CaCo2Sn2 (I4/mmm) by DFT (LDA) (remark: doubtful: it includes the strain energy of another functional's geometry) → enthalpy of formation -0.2 eV atom⁻¹
Pt7Ir (Fm-3m) by DFT (LDA) (remark: doubtful: it includes the strain energy of another functional's geometry) → enthalpy of formation 0.0 eV atom⁻¹
RuPt3GeSi3 (R3) by DFT-r2SCAN (remark: doubtful: it includes the strain energy of another functional's geometry) → enthalpy of formation -0.4 eV atom⁻¹
RbReO3Cl (P21/m) by DFT (LDA) (remark: doubtful: it includes the strain energy of another functional's geometry) → enthalpy of formation -1.7 eV atom⁻¹
MnRu4Pb3 (I4/mmm) by DFT-PBEsol → enthalpy of formation 0.4 eV atom⁻¹
BaRh3Ni2 (P6/mmm) by DFT-PBEsol → enthalpy of formation 0.0 eV atom⁻¹
Pt2RhAl3 (P4/mmm) by PET-OMAD-S (machine-learned potential) → enthalpy of formation -1.0 eV atom⁻¹
Ca4Ir2Ni2AlGa (C2) by optPBE-vdW (remark: doubtful: it includes the strain energy of another functional's geometry) → enthalpy of formation -0.5 eV atom⁻¹
Ti4CrAlN2 (P-6m2) by AM05 (remark: doubtful: it includes the strain energy of another functional's geometry) → enthalpy of formation -1.0 eV atom⁻¹
C3H3BrN2O3 (P21/m) by DFT (LDA) → enthalpy of formation -0.3 eV atom⁻¹
Ti5Mo3C2N2 (C2) by DFT-PBEsol → enthalpy of formation -0.8 eV atom⁻¹
Pt2NiAl3 (I-42d) by DFT-PBEsol → enthalpy of formation -0.6 eV atom⁻¹